Computed values

r2SCAN+rVV10//rev-vdW-DF2 gives the reaction SiN(CH3)2* + H* → HN(CH3)2* + Si* on Si-terminated hexagonal MoSi2(10-11) (remark: the same calculation in rev-vdW-DF2 missed its lab check; the saddle is only one stage's, and another may be higher; DFT didn't follow the whole path) a transition-state energy relative to the separately adsorbed reactants of 1.57 eV.
RPBE//rev-vdW-DF2 predicts that the BHBr adsorbate on Mo(110) (remark: the same calculation in rev-vdW-DF2 missed its lab check) has a formation energy E_f with respect to gaseous BH3, HBr and H2 of -2.42 eV.
ωB97M-V//PBE0-D3(BJ) predicts that the gas-phase reaction SiI3N(CH3)2 → SiIN(CH3)2 + I2 (remark: not checked against measurements) has a ΔrH(298 K) of 260.4 kJ mol⁻¹.
r²SCAN gives an O atom (neighbours In at 2.15 Å (which has 6 O), In at 2.22 Å (6 O), Zn at 2.26 Å (3 O), In at 2.45 Å (5 O), In at 2.46 Å (6 O); 2.69 Å from the defect) at an O vacancy holding one H (charge 0; as H on metal; the missing O was bonded to 1 In and 2 Zn; nearest metals Zn at 1.3 Å, Zn at 2.1 Å, In at 2.1 Å, Ga at 3.1 Å and Zn at 3.7 Å) in InGaZnO4 (amorphous, low density, 5.53 g/cm³) (remark: a learned potential made the glass; it may ionize in a larger cell; this form is never the stable one in HSE06) a s-channel spin population in the atom's projector augmented-wave sphere of 0.015 electrons and a p spin population ρp inside the atom's PAW sphere of 0.078 electrons.
PBEsol predicts that Fe-substituted polar orthorhombic ZrO2 with Fe on 12.5% of cation sites and 3.12% of the O sites vacant to compensate it (stress-free, one quasi-random Zr28Fe4O62 cell, uniform polarization reversal with oxygen crossing the cation planes, through Pbcm) (remark: not checked against measurements; includes an atom's hop to another site; an electronic state is unsure) has a polarization switching barrier of 117.6 meV per formula unit, an energy offset of the reversed-polarization state from the starting state, without dopant migration of 19.0 meV per formula unit and a half the switched polarization along c of 72.4 μC/cm2.
r2SCAN ΔSCF predicts that Al-site Co (CoAl) in α-aluminium oxide (charge 0, atom: O with 3 Al at 1.86 to 1.98 Å and 1 Co at 1.93 Å, 1.9 Å from the defect) (remark: such values missed their lab check) has an O 1s core-level shift relative to the perfect crystal of 0.02 eV, an initial-state O 1s binding-energy shift with respect to the pristine crystal of 0.46 eV and a core-hole screening component of the oxygen 1s XPS chemical shift vs. the defect-free crystal of -0.44 eV.
PBEsol (partly with r2SCAN force constants) + T-matrix and Boltzmann transport gives Ga-site Hf (HfGa) in monoclinic gallia (octahedral Ga site, charge +1, no free-carrier scattering, 1e20 defects/cm³) (remark: the same calculation in r2SCAN missed its lab check on dopants that give free carriers; the longest shear waves are probably too slow) a mean rate of pure mass-difference scattering of phonons by defects at 1 THz of 0.27 ns⁻¹.
HSE06 on r2SCAN geometries gives an O atom (bonded to 1 In, 2 Ga and 1 Zn; 2.58 Å from the defect) at an O vacancy holding one H (charge +1; as H on metal; the missing O was bonded to 1 In and 3 Ga; nearest metals Ga at 1.6 Å, Ga at 2.3 Å, In at 2.4 Å, Ga at 2.5 Å and Ga at 3.1 Å) in a-In–Ga–Zn–O with cation ratio In:Ga:Zn = 1:3:2 (remark: such values missed their lab check; a learned potential made the glass) a ¹⁷O quadrupolar coupling constant C_Q of 2.94 MHz.
rev-vdW-DF2 gives Al substituting for one Si atom in the top layer of Si/Ti-terminated TiSi(210) (axes b < c < a) a height h of Al above the top atoms of the bare surface of 0.21 Å, a displacement Δr of Al from its nominal lattice site of 0.22 Å, a minimum Al–Si interatomic distance of 2.46 Å, a minimum Al–Ti interatomic distance of 2.65 Å, a q_Bader(Al) of -0.21 e and a maximum host-atom displacement Δr_max of 0.10 Å.
r2SCAN+rVV10 predicts that one Ne atom in SiO2 (amorphous, Si:OH = 6:1, model formula Si36O75H6) (remark: not checked against measurements; the glass is a bond-switching model; in some cells the top is approximate, as no saddle converged) has a median Ea for permeation (highest transition state on the easiest route through the glass vs. the free gas, n = 5 cells) of 0.29 eV, a ZPE-corrected permeation barrier (highest point on the lowest-barrier path through the glass, relative to the free gas, median of 5 cells) of 0.32 eV, a median diffusion barrier over 5 cells (highest point on the lowest-barrier path through the glass, relative to the lowest-energy site) of 0.46 eV and a ZPVE-corrected diffusion energy barrier (top of the easiest percolation path through the glass, lowest-energy site taken as zero, median over 5 cells) of 0.47 eV.
ωB97M-V//ωB97X-D3(BJ) gives the gas-phase dissociation BH(OMe)2 → B(OMe)2 + H (remark: not checked against measurements) a bond dissociation energy (BDE) at 0 K of 4.61 eV.
r²SCAN gives Cu-site Mg (MgCu) in CuAl (No. 12) (the 4i Cu site whose nearest neighbor is Al at 2.38 Å, cell with β = 125°) a ΔV_rel, 240-site supercell of 10.5 Å3, a distance from the point-defect atom to the closest copper atom of 2.51 Å, an off-center displacement of the Mg defect atom of 0.17 Å and a Q_Bader(Mg), defect atom of 1.54 e.
PBE0-D3(BJ) on r2SCAN+rVV10 geometries predicts that the reaction Si-N + HBr → Si-Br + H-N of one molecule with one Si-N bond in hydrogenated a-SiCN containing 39 atom % H (Si36N22C28H54 supercell) (mean over 3 typical bonds) (remark: the same calculation in r2SCAN+rVV10 missed its lab check on reaction energies; the glass is a bond-switching model; many such bonds gave no path) has an overall reaction energy from the free gas molecule and guest-free glass to the product (negative if downhill) of -0.40 eV.
optB88-vdW//rev-vdW-DF2 predicts that H2 adsorbed on the Co/Si-terminated CoSi(100) surface (remark: the same calculation in rev-vdW-DF2 missed its lab check on binding energies) has a ΔG_ads (harmonic approximation, 200 °C, 10 Pa) of 0.42 eV, a ΔG_ads (harmonic approximation, 300 °C, 10 Pa) of 0.62 eV and a ΔG_ads (harmonic approximation, 400 °C, 10 Pa) of 0.82 eV.
r2SCAN+rVV10 gives Al-doped rutile TiO2 with 2 Al replacing Ti and 1 O vacancy per 8 formula units (lowest arrangement found, (001) film at -2% biaxial strain, space group Cm) (remark: not checked against measurements) an average Al–ligand bond length of 1.860 Å, a min. Al bond length of 1.780 Å, an effective coordination number of Al of 5.5, a max. Al displacement from ideal site of 0.28 Å, an average Ti–ligand bond length of 1.918 Å and a min. Ti bond length of 1.758 Å.
PBEsol gives the Σ11 (554)/(-1-18)[1-10] asymmetric tilt grain boundary in bcc Ta (remark: the same calculation in r2SCAN missed its lab check; may depend on the cell's size) a grain boundary formation energy of 1.527 J/m^2.